Calculated properties

Formula & Case & Theory & Remark & BE(W 4f7/2) relative to the Fermi edge with single-line experimental calibration [eV] & W 4f7/2 CLS relative to the substrate component [eV] & W 4f7/2 BE shift from the substrate line (initial-state part only) [eV] & Final-state term of ΔE_B(W 4f7/2) relative to the substrate peak [eV] \\
\hline
O(2×1)/W(110) with threefold-hollow adsorption at θ_O = 0.5 & surface W atom (bonded to 2 O and 10 W, and to Cl of the adsorbate; 1.1 Å below the adsorbate-free surface's top heavy atom) beside reacted MoO2Cl2 (split into ClMoO2 (on W) and Cl (on W)), surface concentration Γ = 0.88 nm⁻² & r²SCAN ΔSCF on r²SCAN+rVV10 geometries & its lab check passed, but had no case like this; other products may be lower & 31.94 & 0.55 & 0.63 & -0.08 \\